Computed values

r²SCAN run on Pb3SnO8 (Immm) finished: bulk modulus = 153 GPa